DFT results

compound & space group & case & method & remark & result \\
\hline
electron-impact polar dissociation of Ir(PF$_3$) gas to PF$_3$⁻ + Ir⁺ & - & - & CCSD(T)//ωB97X-D3(BJ) & not checked against measurements; a ground state's spin is unsure & thermochemical threshold at 0 K 11.78 eV \\
the reaction WO2Cl2* + BH2* → WO2Cl* + BH2Cl* on W(110) & - & - & r²SCAN+rVV10//rev-vdW-DF2 & this method puts whole depositions too far uphill; a pose with a barely broken bond is lower & Δ$_r$E for separately adsorbed species 0.21 eV \\
electron-induced heterolytic cleavage GeH$_2$Cl$_2$ → GeH$_2$Cl⁺ + Cl⁻ in the gas phase & - & - & PBE0-D3(BJ)//ωB97X-D3(BJ) & not checked against measurements & thermochemical threshold at 0 K 8.53 eV \\
InGaZnO4 & P2/m & interstitial N, with its cations ordered, net spin 0 μB at charge +3 and 1 μB at charge +2 & DD-r²SCAN & an unsure charge correction & mass-weighted structural difference ΔQ = (Σ m$_i$ ΔR_i²)^½ between charge states +3 and +2 3.46 amu^½ Å; ΔR$_{max}$ between charge states +3 and +2 0.16 Å \\